Calculated properties

zirconium, (111) surface slab, thickness: approx. 10 Å | PBEsol | work function: 4.36 eV
cobalt sulfoantimonide(001) surface (space group P2₁3, No. 198), film thickness 5.8 Å | LDA | electron affinity: 4.54 eV
SnFe₃ (space group Fm3̄m, No. 225), Sn-site Pb, on 1 of 8 sublattice sites | PBEsol | lattice constant a: 5.930 Å | mean distance from the doped site to its 8 nearest neighbours: 2.600 Å | change in volume per atom: 0.742 %
ordered CdSe₀.₅Te₀.₅ (space group P3m1, No. 156), neutral Se on the Cd site (next to 1 Se and 3 Te), 36-atom host supercell, chemical potentials taken from the elemental phases | PBEsol (remark: doubtful: it includes the strain energy of another functional's geometry) | formation energy: 1.95 eV